multilayer WS2 (N = 4, layer sequence AbA CaC AcA CaC) (stacking order: bottom → top, anions: uppercase) was studied in HSE06 on r²SCAN+rVV10 geometries (remark: not checked against measurements), where its site-averaged electrostatic potential difference φ_2 − φ_1 (layers indexed bottom to top) equals 54.3 mV, its site-averaged electrostatic potential difference φ_3 − φ_2 (layers indexed bottom to top) equals -0.1 mV and its site-averaged electrostatic potential difference φ_4 − φ_3 (layers indexed bottom to top) equals -6.1 mV.